wurtzite gallium mononitride (P6$_{3}$mc, hexagonal), substitutional Sc impurity at the Ga site complexed with a N monovacancy (Sc$_{\mathrm{Ga}}$–V$_{\mathrm{N}}$), spin-1/2 center with charge +2, near-Cs symmetry by DD-PBE0 on HSE06 geometries -> sum of Ga atomic spin populations 0.48 electrons, sum of N atomic spin populations 0.32 electrons, sum of Sc atomic spin populations 0.20 electrons
beta-gallium sesquioxide (C2/m, monoclinic), substitutional Si impurity at the Ga site complexed with a substitutional Zn impurity at the Ga site (Si$_{\mathrm{Ga}}$–Zn$_{\mathrm{Ga}}$), S = 1/2 center of charge +1 and roughly C1 symmetry, on one Ga site coordinated by 4 O at 1.84 Å on average and another by 4 O at 1.84 Å on average by DD-PBE0 on HSE06 geometries -> sum of Ga atomic spin populations -0.02 electrons, sum of O atomic spin populations 1.02 electrons, sum of Si atomic spin populations 0.00 electrons, sum of Zn atomic spin populations 0.00 electrons